{"compound": "CH3CHCHNCH3 adsorbed on Al/Cu-terminated θ-CuAl2(101)", "method": "r2SCAN+rVV10//rev-vdW-DF2", "remark": "the same calculation in rev-vdW-DF2 missed its lab check", "formation energy relative to CH4(g), NH3(g) and H2(g) [eV]": 3.49}
{"compound": "SiH2Cl on Si-terminated NbSi2(10-12) with 9.1 Cl atoms per nm² preadsorbed", "system": "1.53 nm² surface supercell", "method": "rev-vdW-DF2", "remark": "this method missed its lab check on clean surfaces; the surface itself rearranges; the layer rearranges into a higher form than its reference, and a lower one may exist; an adsorbed state may be short-lived; the layer has a lower arrangement that the search missed; the search may have missed a lower arrangement of the layer; may include a further rebuilding of the surface", "formation energy relative to SiH4(g), HCl(g) and H2(g) [eV]": -0.77, "ΔE_ads relative to the clean surface (positive = weaker adsorption) [eV]": 1.01}
{"compound": "CCHCHCCHC on the mixed aluminum/ruthenium-terminated RuAl (110) surface", "method": "rev-vdW-DF2", "remark": "this method missed its lab check", "formation energy with CH4(g) and H2(g) as reference states [eV]": 6.55}
{"compound": "HCO on F-precovered Rh(111) (9.9 F/nm²)", "system": "1.01 nm² surface supercell", "method": "rev-vdW-DF2", "remark": "this method missed its lab check on clean surfaces", "formation energy relative to CH4(g), H2O(g) and H2(g) [eV]": 1.47}
{"compound": "interstitial O in amorphous In-Ga-Zn-O with an In:Ga:Zn atomic ratio of 2:3:1", "system": "site hosting a peroxo group at defect charge 0, one O neighboring Ga at 2.09 Å and In at 2.26 and 2.42 Å, its partner In at 2.18 and 2.28 Å, Fermi level at the bottom of the conduction band, with respect to 1/2 O2", "method": "DD-PBE0", "remark": "a learned potential made the glass; not checked against measurements, and a related check on crystals missed; a single hole may be bound too weakly; one site in one model; includes a lasting rearrangement of the glass; a lower form of another sort isn't counted", "formation energy of the defect in the -1 charge state [eV]": -0.29}
{"compound": "V_O defect in the interface region of HfSiO4 on Si(001)", "system": "5.6 Å into the amorphous HfSiO4 from interface 1, the upper (001) face of Si against HfSiO4, at a site bonded to 1 Hf + 1 Si, Fermi level at the VBM of Si, against O2 molecules", "method": "HISS", "remark": "one site in one model; not converged with the cell's size; a lower structure may be missing; not checked against measurements", "formation energy, charge state +2 [eV]": 6.01}
{"compound": "SiH3SiH2 on Ni/Si-terminated NiSi(111) with 1.7 preadsorbed CH2CHCH2 per nm²", "system": "1.16 nm² surface supercell", "method": "rev-vdW-DF2", "remark": "this method missed its lab check on clean surfaces", "formation energy with SiH4(g) and H2(g) as reference states [eV]": -0.98, "ΔE_ads relative to the clean surface (positive = weaker adsorption) [eV]": 0.01}
{"compound": "BH2/Ir(211) precovered with hfac at a density of 1.6 nm⁻²", "system": "1.82 nm² cell, hfac: hexafluoroacetylacetonate", "method": "r2SCAN+rVV10//rev-vdW-DF2", "remark": "the same calculation in rev-vdW-DF2 missed its lab check on clean surfaces; an adsorbed state may be short-lived", "formation energy with BH3(g) and H2(g) as reference states [eV]": -2.45}
{"compound": "V_O defect in the interface region of SiO2 on Si(111)", "system": "depth 4.5 Å in a-SiO2 from interface 1, site with 2 Si bonds, Fermi level at the Si valence-band maximum, referenced to O2 molecules", "method": "DFT-r2SCAN", "remark": "one site in one model; not checked against measurements", "formation energy, charge state +2 [eV]": 8.58, "formation energy, charge state +1 [eV]": 7.61, "formation energy, charge state 0 [eV]": 5.52}
{"compound": "an interstitial O2 molecule in amorphous In-Zn oxide (In:Zn = 2:1)", "system": "at a site beside a void where it rests at charge 0 as a triplet O2 molecule, with O bonded to Zn at 2.45 Å, and O bonded to In at 2.59 Å, Fermi level at the conduction band minimum, against O2 gas", "method": "DD-PBE0", "remark": "a learned potential made the glass; not checked against measurements, and a related check on crystals missed; without dispersion; one site in one model; includes a lasting rearrangement of the glass", "formation energy of the defect in the -1 charge state [eV]": 0.85}
{"compound": "CH3C(CH)OH on η2-CuAl(001) with mixed Al/Cu termination (cell axes ordered b < c < a)", "method": "optB88-vdW//rev-vdW-DF2", "remark": "the same calculation in rev-vdW-DF2 missed its lab check; some starts fell apart, so it may be short-lived", "formation energy relative to CH4(g), H2O(g) and H2(g) [eV]": 2.25}
{"compound": "V_Si near the Si2N2O/Si(001) interface", "system": "Si side of interface 2, depth 9.0 Å, site with 4 Si neighbors, EF = E_VBM of Si, Si reference", "method": "DFT-HSE06", "remark": "one site in one model; a nearby site is lower; a lower state of another sort isn't counted; not checked against measurements", "formation energy, charge state +1 [eV]": 3.99}